Calculated properties

According to RPBE + harmonic transition-state theory on rescaled rev-vdW-DF2 geometries and vibrations, inward diffusion of Si at the stepped Mo(321) surface (1.8 Si atoms/nm², from its most stable site on the surface to that 2.15 to 4.3 Å deep) (remark: not checked against measurements; a whole plane shifted sideways, so it may depend on the slab's size; a lower route may have been missed; the saddle leads to a state with a displaced host atom) has a log10 of the rate constant in s⁻¹ (200 °C) of -57.4, a log10 of the rate constant in s⁻¹ (300 °C) of -45.3 and a log10 of the rate constant in s⁻¹ (400 °C) of -36.7.
At the rev-vdW-DF2 + harmonic transition-state theory level, outward H diffusion at the mixed Si/Ti-terminated (131) surface of C54-TiSi$_2$ (axes a < b < c, the most weakly bound atom of an adsorbed layer of 9.5 H atoms/nm² (7 per cell), with the others left on the surface, from its most stable site up to 2.15 Å deep to that on the surface, no tunneling) (remark: not checked against measurements) shows a log10 of the rate constant in s⁻¹ (200 °C) of 10.7, a log10 of the rate constant in s⁻¹ (300 °C) of 11.1 and a log10 of the rate constant in s⁻¹ (400 °C) of 11.4.
According to transition-state theory on r²SCAN+rVV10, the reaction Si-O + HBr → Si-Br + H-O of one molecule with one Si-O bond in H-free a-SiO_xC_y with 9 at.% C (cell composition Si$_{42}$C$_{10}$O$_{64}$) (attack at the Si of one SiO3C1 unit, 1.66 Å bond taken as typical, leaving O shared by 2 Si with a bridging angle of 129°) (remark: not checked against measurements; the glass is a bond-switching model; may be several orders of magnitude too high; rough, as the saddle's unstable mode wasn't resolved; the attacked bond doesn't fully break; no tunnelling or back reaction) has a log10 of the rate constant in s⁻¹ (once the molecule is beside the bond, 25 °C) of -24.9 and a log10 of the rate per bond in s⁻¹ (in equilibrium with the gas at 1 bar, 25 °C) of -25.9.
According to BEEF-vdW + harmonic transition-state theory on rescaled rev-vdW-DF2 geometries and vibrations, inward diffusion of O at the Cu(100) surface (the most weakly bound atom of an adsorbed layer of 5.1 O atoms/nm² (3 per cell), with the others left on the surface, from its most stable site on the surface to that up to 2.15 Å deep) (remark: not checked against measurements) has a log10 of the rate constant in s⁻¹ (200 °C) of -2.7, a log10 of the rate constant in s⁻¹ (300 °C) of 0.1 and a log10 of the rate constant in s⁻¹ (400 °C) of 2.0.
According to transition-state theory on r²SCAN+rVV10, the reaction Al-O + H2 → Al-H + H-O of one molecule with one Al-O bond in amorphous Zr2Al2O7 (at one 1.86 Å bond picked for a low transition state, with the attacked Al bonded to 5 O, and the leaving O to 2 Al and 2 Zr at angles of 90°, 132° and 140° to the bond) (remark: not checked against measurements; a learned potential made the glass; the search is unsure in glasses with a metal; rough, as the saddle's unstable mode wasn't resolved; no tunnelling or back reaction) has a log10 of the rate constant in s⁻¹ (once the molecule is beside the bond, 400 °C) of 10.6, a log10 of the rate per bond in s⁻¹ (in equilibrium with the gas at 1 bar, 400 °C) of -4.1, a log10 of the rate constant in s⁻¹ (once the molecule is beside the bond, 900 °C) of 11.6 and a log10 of the rate per bond in s⁻¹ (in equilibrium with the gas at 1 bar, 900 °C) of 0.3.
According to r²SCAN+rVV10 + harmonic transition-state theory on rescaled rev-vdW-DF2 geometries and vibrations, outward diffusion of O at the Ru(0001) surface (the most weakly bound atom of an adsorbed layer of 10.5 O atoms/nm² (6 per cell), with the others left on the surface, from its most stable site up to 2.15 Å deep to that on the surface) (remark: not checked against measurements) has a log10 of the rate constant in s⁻¹ (200 °C) of -2.1, a log10 of the rate constant in s⁻¹ (300 °C) of 0.6 and a log10 of the rate constant in s⁻¹ (400 °C) of 2.5.
According to RPBE + harmonic transition-state theory on rescaled rev-vdW-DF2 geometries and vibrations, near-surface diffusion of atomic O into the Pd(111) slab (10.1 O/nm² (6/cell), weakest-bound adatom, surface → subsurface (≤ 2.15 Å deep), most stable site of each, rest on the surface) (remark: not checked against measurements; the highest saddle may be that of a move along the surface; rough, as the saddle is mainly a motion of other atoms; the saddle leads to a state with another adatom moved) has a log10 of the rate constant in s⁻¹ (200 °C) of 7.4, a log10 of the rate constant in s⁻¹ (300 °C) of 8.4 and a log10 of the rate constant in s⁻¹ (400 °C) of 9.1.
At the transition-state theory on r²SCAN+rVV10 level, the reaction Si-O + HCl → Si-Cl + H-O of one molecule with one Si-O bond in non-crystalline SiOₓ of composition x = 1.5 (Si$_{44}$O$_{66}$ cell) (scission of one 1.63 Å bond chosen for its low-energy product, with 4 O around the attacked silicon and 2 Si subtending 153° at the leaving oxygen) (remark: not checked against measurements; the glass is a bond-switching model; may be several orders of magnitude too high; no tunnelling or back reaction) shows a log10 of the rate constant in s⁻¹ (once the molecule is beside the bond, 25 °C) of -8.5 and a log10 of the rate per bond in s⁻¹ (in equilibrium with the gas at 1 bar, 25 °C) of -15.1.
At the RPBE + harmonic transition-state theory on rescaled rev-vdW-DF2 geometries and vibrations level, near-surface diffusion of atomic S into the Nb(110) slab (sulfur at 1.6 atoms per nm², moving from its lowest energy minimum at depths up to 2.15 Å to its lowest at depths of 2.15 to 4.3 Å) (remark: not checked against measurements; a host atom moved far off its site) shows a log10 of the rate constant in s⁻¹ (200 °C) of -6.6, a log10 of the rate constant in s⁻¹ (300 °C) of -3.2 and a log10 of the rate constant in s⁻¹ (400 °C) of -0.8.
At the transition-state theory on r²SCAN+rVV10 level, the reaction Na-O + NH3 → Na-NH2 + H-O of one molecule with one Na-O bond in amorphous-phase Na$_2$Si$_2$O$_5$ (at a representative 2.28 Å Na–O bond, with the attacked Na coordinated by 5 O, and the leaving O by 1 Si and 3 Na at 86°, 99° and 134° to that bond) (remark: not checked against measurements; a learned potential made the glass; other bonds change too; may be several orders of magnitude too high; the search is unsure in glasses with a metal; includes the molecule's move from another atom, where it may react more easily; no tunnelling or back reaction) shows a log10 of the rate constant in s⁻¹ (once the molecule is beside the bond, 25 °C) of -12.6.
According to r²SCAN+rVV10 + harmonic transition-state theory on rescaled rev-vdW-DF2 geometries and vibrations, outward diffusion of H at the Al-terminated NiAl(100) surface (the most weakly bound atom of an adsorbed layer of 10.6 H atoms/nm² (7 per cell), with the others left on the surface, from its most stable site up to 2.15 Å deep to that on the surface, no tunneling) (remark: not checked against measurements) has a log10 of the rate constant in s⁻¹ (200 °C) of 12.1, a log10 of the rate constant in s⁻¹ (300 °C) of 12.3 and a log10 of the rate constant in s⁻¹ (400 °C) of 12.5.
According to transition-state theory on r²SCAN+rVV10, the reaction Ti-O + H2S → Ti-SH + H-O of one molecule with one Ti-O bond in amorphous-phase TiO$_2$ (single typical site: bond length 1.96 Å, Ti under attack with 6 O neighbors, departing O with 3 Ti neighbors and angles to the bond of 99° and 102°) (remark: not checked against measurements; a learned potential made the glass; other bonds change too; the search is unsure in glasses with a metal; the attacked bond doesn't fully break; no tunnelling or back reaction) has a log10 of the rate constant in s⁻¹ (once the molecule is beside the bond, 400 °C) of 7.8, a log10 of the rate per bond in s⁻¹ (in equilibrium with the gas at 1 bar, 400 °C) of -21.1, a log10 of the rate constant in s⁻¹ (once the molecule is beside the bond, 900 °C) of 10.1 and a log10 of the rate per bond in s⁻¹ (in equilibrium with the gas at 1 bar, 900 °C) of -10.2.
According to RPBE + harmonic transition-state theory on rescaled rev-vdW-DF2 geometries and vibrations, inward diffusion of C at the Al/Ru-terminated RuAl(110) surface (1.3 C atoms/nm², from its most stable site on the surface to that up to 2.15 Å deep) (remark: not checked against measurements) has a log10 of the rate constant in s⁻¹ (200 °C) of -1.8, a log10 of the rate constant in s⁻¹ (300 °C) of 0.7 and a log10 of the rate constant in s⁻¹ (400 °C) of 2.5.
According to transition-state theory on r²SCAN+rVV10, the reaction B-O + H2S → B-SH + H-O of one molecule with one B-O bond in borophosphosilicate glass (BPSG) with 3 B and 2 P atoms per 14 Si atoms (Si$_{28}$B$_6$P$_4$O$_{75}$ cell) (one site chosen for a low-lying TS, bond length 1.37 Å, attacked B neighbors: 3 O, leaving O neighbors: 1 B + 1 Si, B–O–Si angle: 118°) (remark: not checked against measurements; the glass is a bond-switching model; may be several orders of magnitude too high; the attacked bond doesn't fully break; a higher saddle may lie on the way; no tunnelling or back reaction) has a log10 of the rate constant in s⁻¹ (once the molecule is beside the bond, 25 °C) of -12.7 and a log10 of the rate per bond in s⁻¹ (in equilibrium with the gas at 1 bar, 25 °C) of -12.9.
At the transition-state theory on r²SCAN+rVV10 level, the reaction Zn-O + H2 → Zn-H + H-O of one molecule with one Zn-O bond in amorphous-phase Zn$_2$SiO$_4$ (at a representative 2.07 Å Zn–O bond, with the attacked Zn coordinated by 5 O, and the leaving O by 1 Si and 3 Zn at 96°, 117° and 121° to that bond) (remark: not checked against measurements; a learned potential made the glass; may be several orders of magnitude too high; the search is unsure in glasses with a metal; reducing the cations instead may be far more favourable; a higher saddle may lie on the way; no tunnelling or back reaction) shows a log10 of the rate constant in s⁻¹ (once the molecule is beside the bond, 25 °C) of -5.1 and a log10 of the rate per bond in s⁻¹ (in equilibrium with the gas at 1 bar, 25 °C) of -26.6.
According to transition-state theory on r²SCAN+rVV10, the reaction Al-O + HCl → Al-Cl + H-O of one molecule with one Al-O bond in amorphous Al2SiO5 (at one 1.81 Å bond picked as typical, with the attacked Al bonded to 4 O, and the leaving O to 1 Si and 2 Al at angles of 112° and 122° to the bond) (remark: not checked against measurements; a learned potential made the glass; other bonds change too; the search is unsure in glasses with a metal; includes the molecule's move from another atom, where it may react more easily; no tunnelling or back reaction) has a log10 of the rate constant in s⁻¹ (once the molecule is beside the bond, 400 °C) of -2.9 and a log10 of the rate constant in s⁻¹ (once the molecule is beside the bond, 900 °C) of 3.7.
According to RPBE + harmonic transition-state theory on rescaled rev-vdW-DF2 geometries and vibrations, F diffusion in θ-CuAl$_2$ toward the Al-terminated (001) surface (1.4 × 10¹⁴ F atoms/cm², migration from the most favorable site 2.15–5 Å deep to the most favorable one no deeper than 2.15 Å) (remark: not checked against measurements) has a log10 of the rate constant in s⁻¹ (200 °C) of 6.1, a log10 of the rate constant in s⁻¹ (300 °C) of 7.3 and a log10 of the rate constant in s⁻¹ (400 °C) of 8.1.
According to BEEF-vdW + harmonic transition-state theory on rescaled rev-vdW-DF2 geometries and vibrations, diffusion of O toward the bulk at the Si/Ti-terminated TiSi(210) surface (axes b < c < a, the most weakly bound atom of an adsorbed layer of 5.1 O atoms/nm² (5 per cell), with the others left on the surface, from its most stable site on the surface to that up to 2.15 Å deep) (remark: not checked against measurements; the saddle leads to a state with a displaced host atom) has a log10 of the rate constant in s⁻¹ (200 °C) of -6.8, a log10 of the rate constant in s⁻¹ (300 °C) of -3.4 and a log10 of the rate constant in s⁻¹ (400 °C) of -0.9.
According to transition-state theory on r²SCAN+rVV10, the reaction Si-N + HBr → Si-Br + H-N of one molecule with one Si-N bond in a-SiOCN (11 at.% H, Si$_{40}$O$_{40}$N$_{18}$C$_{10}$H$_{14}$ supercell) (at a single typical bond 1.78 Å long, where the attacked Si has 1 Si–O, 2 Si–N and 1 Si–C bonds and the leaving N has 3 N–Si bonds, the reacting one at 109° and 126° to the others) (remark: not checked against measurements; the glass is a bond-switching model; may be several orders of magnitude too high; the attacked bond doesn't fully break; no tunnelling or back reaction) has a log10 of the rate constant in s⁻¹ (once the molecule is beside the bond, 25 °C) of -20.1 and a log10 of the rate per bond in s⁻¹ (in equilibrium with the gas at 1 bar, 25 °C) of -20.1.
According to RPBE + harmonic transition-state theory on rescaled rev-vdW-DF2 geometries and vibrations, S migration (outward) at NbSi$_2$(10-12) (Si termination) (initial state: most stable subsurface site down to 2.15 Å, final state: most stable surface site, 1.0 S atoms nm⁻²) (remark: not checked against measurements; a host atom moved far off its site; metastable, as a structure with a displaced host atom lies over 1 eV lower; a lower route may have been missed; rough, as the saddle is mainly a motion of other atoms; the saddle leads to a state with a displaced host atom) has a log10 of the rate constant in s⁻¹ (200 °C) of 10.6, a log10 of the rate constant in s⁻¹ (300 °C) of 11.0 and a log10 of the rate constant in s⁻¹ (400 °C) of 11.3.
At the BEEF-vdW + harmonic transition-state theory on rescaled rev-vdW-DF2 geometries and vibrations level, inward diffusion of P at the TiN(100) surface (P at 1.4 atoms/nm², initial state the most stable surface site, final state the most stable site 2.15–4.3 Å beneath the surface) (remark: not checked against measurements; the saddle leads to a state with a displaced host atom) shows a log10 of the rate constant in s⁻¹ (200 °C) of -82.7, a log10 of the rate constant in s⁻¹ (300 °C) of -66.2 and a log10 of the rate constant in s⁻¹ (400 °C) of -54.6.
At the transition-state theory on r²SCAN+rVV10 level, the reaction Si-O + HBr → Si-Br + H-O of one molecule with one Si-O bond in amorphous SiO2 with one OH group to six Si (modelled as Si36O75H6) (at one 1.59 Å bond picked as typical, with the attacked Si bonded to 4 O, and the leaving O to 2 Si at an angle of 172° to the bond) (remark: not checked against measurements; the glass is a bond-switching model; may be several orders of magnitude too high; rough, as the saddle's unstable mode wasn't resolved; the attacked bond doesn't fully break; no tunnelling or back reaction) shows a log10 of the rate constant in s⁻¹ (once the molecule is beside the bond, 25 °C) of -7.5 and a log10 of the rate per bond in s⁻¹ (in equilibrium with the gas at 1 bar, 25 °C) of -24.3.
According to BEEF-vdW + harmonic transition-state theory on rescaled rev-vdW-DF2 geometries and vibrations, inward diffusion of S at the stepped Ir(211) surface (1.4 S atoms/nm², from its most stable site on the surface to that up to 2.15 Å deep) (remark: not checked against measurements; the saddle leads to a state with a displaced host atom) has a log10 of the rate constant in s⁻¹ (200 °C) of -30.9, a log10 of the rate constant in s⁻¹ (300 °C) of -23.3 and a log10 of the rate constant in s⁻¹ (400 °C) of -17.9.
According to transition-state theory on r²SCAN+rVV10, the reaction Ti-O + NH3 → Ti-NH2 + H-O of one molecule with one Ti-O bond in amorphous SrTiO3 (at one 1.98 Å bond picked for a low transition state and for a low product, with the attacked Ti bonded to 5 O, and the leaving O to 3 Ti and 1 Sr at angles of 96°, 107° and 156° to the bond) (remark: not checked against measurements; a learned potential made the glass; other bonds change too; may be several orders of magnitude too high; the search is unsure in glasses with a metal; the attacked bond doesn't fully break; no tunnelling or back reaction) has a log10 of the rate constant in s⁻¹ (once the molecule is beside the bond, 25 °C) of 12.2 and a log10 of the rate per bond in s⁻¹ (in equilibrium with the gas at 1 bar, 25 °C) of 2.8.
According to r²SCAN+rVV10 + harmonic transition-state theory on rescaled rev-vdW-DF2 geometries and vibrations, near-surface diffusion of atomic S into the Ta(110) slab (sulfur at 1.6 atoms per nm², moving from its lowest energy minimum at depths up to 2.15 Å to its lowest at depths of 2.15 to 4.3 Å) (remark: not checked against measurements; a host atom moved far off its site; the saddle leads to a state with a displaced host atom) has a log10 of the rate constant in s⁻¹ (200 °C) of -9.2, a log10 of the rate constant in s⁻¹ (300 °C) of -5.4 and a log10 of the rate constant in s⁻¹ (400 °C) of -2.7.
According to transition-state theory on r²SCAN+rVV10, the reaction Si-O + HCl → Si-Cl + H-O of one molecule with one Si-O bond in amorphous-phase Hf$_2$Si$_2$O$_5$N$_2$ (attack at the Si of one SiO2N2 unit, 1.67 Å bond taken as typical, leaving O shared by 2 Si with a bridging angle of 129°) (remark: not checked against measurements; a learned potential made the glass; other bonds change too; the search is unsure in glasses with a metal; the highest of 2 saddles; rough, as the saddle's unstable mode wasn't resolved; no tunnelling or back reaction) has a log10 of the rate constant in s⁻¹ (once the molecule is beside the bond, 400 °C) of 11.0, a log10 of the rate per bond in s⁻¹ (in equilibrium with the gas at 1 bar, 400 °C) of -8.3, a log10 of the rate constant in s⁻¹ (once the molecule is beside the bond, 900 °C) of 11.7 and a log10 of the rate per bond in s⁻¹ (in equilibrium with the gas at 1 bar, 900 °C) of -2.6.
At the RPBE + harmonic transition-state theory on rescaled rev-vdW-DF2 geometries and vibrations level, outward diffusion of O at the Sc-terminated ScSi(010) surface (axes c < a < b, 1.7 O atoms/nm², from its most stable site up to 2.15 Å deep to that on the surface) (remark: not checked against measurements; run without spin, though it may be magnetic) shows a log10 of the rate constant in s⁻¹ (200 °C) of -0.2, a log10 of the rate constant in s⁻¹ (300 °C) of 2.1 and a log10 of the rate constant in s⁻¹ (400 °C) of 3.7.
At the transition-state theory on r²SCAN+rVV10 level, the reaction Ta-O + HCl → Ta-Cl + H-O of one molecule with one Ta-O bond in amorphous-phase Ta$_2$O$_5$ (one bond selected for low E$_{TS}$, r = 1.89 Å, CN(attacked Ta) = 5 O, CN(leaving O) = 2 Ta, θ(Ta–O–Ta) = 160°) (remark: not checked against measurements; a learned potential made the glass; the search is unsure in glasses with a metal; rough, as the saddle's unstable mode wasn't resolved; the attacked bond doesn't fully break; a higher saddle may lie on the way; no tunnelling or back reaction) shows a log10 of the rate constant in s⁻¹ (once the molecule is beside the bond, 400 °C) of 11.1, a log10 of the rate per bond in s⁻¹ (in equilibrium with the gas at 1 bar, 400 °C) of 2.8, a log10 of the rate constant in s⁻¹ (once the molecule is beside the bond, 900 °C) of 11.7 and a log10 of the rate per bond in s⁻¹ (in equilibrium with the gas at 1 bar, 900 °C) of 3.8.
According to RPBE + harmonic transition-state theory on rescaled rev-vdW-DF2 geometries and vibrations, outward diffusion of H at the Co/Si-terminated CoSi2(110) surface (the most weakly bound atom of an adsorbed layer of 9.9 H atoms/nm² (8 per cell), with the others left on the surface, from its most stable site up to 2.15 Å deep to that on the surface, no tunneling) (remark: not checked against measurements; rough, as the saddle is mainly a motion of other atoms; the saddle leads to a state with another adatom moved) has a log10 of the rate constant in s⁻¹ (200 °C) of 12.3, a log10 of the rate constant in s⁻¹ (300 °C) of 12.5 and a log10 of the rate constant in s⁻¹ (400 °C) of 12.6.
According to BEEF-vdW + harmonic transition-state theory on rescaled rev-vdW-DF2 geometries and vibrations, migration of the Cl atom deeper into tetragonal WSi$_2$ at its Si-terminated (112) surface (Cl at 1.2 atoms/nm², initial state the most stable surface site, final state the most stable site 2.15–4.3 Å beneath the surface) (remark: not checked against measurements; rough, as the saddle is mainly a motion of other atoms; the saddle leads to a state with a displaced host atom) has a log10 of the rate constant in s⁻¹ (200 °C) of -97.4, a log10 of the rate constant in s⁻¹ (300 °C) of -78.3 and a log10 of the rate constant in s⁻¹ (400 °C) of -64.9.
According to rev-vdW-DF2 + harmonic transition-state theory, F diffusing inward at the Si-terminated hexagonal MoSi$_2$(10-11) surface (5.6 F/nm² (4/cell), weakest-bound adatom, surface → subsurface (≤ 2.15 Å deep), most stable site of each, rest on the surface) (remark: not checked against measurements; rough, as the saddle is mainly a motion of other atoms; the saddle leads to a state with another adatom moved) has a log10 of the rate constant in s⁻¹ (200 °C) of -39.1, a log10 of the rate constant in s⁻¹ (300 °C) of -30.1 and a log10 of the rate constant in s⁻¹ (400 °C) of -23.8.
At the transition-state theory on r²SCAN+rVV10 level, the reaction Si-O + H2 → Si-H + H-O of one molecule with one Si-O bond in Si$_{30}$B$_8$O$_{72}$ model of borosilicate glass with four B for every 15 Si (one typical bond, r = 1.63 Å, θ(Si–O–Si) = 126°, nearest neighbors of attacked Si: 4 O, of leaving O: 2 Si) (remark: not checked against measurements; the glass is a bond-switching model; may be several orders of magnitude too high; no tunnelling or back reaction) shows a log10 of the rate constant in s⁻¹ (once the molecule is beside the bond, 25 °C) of -34.8 and a log10 of the rate per bond in s⁻¹ (in equilibrium with the gas at 1 bar, 25 °C) of -38.9.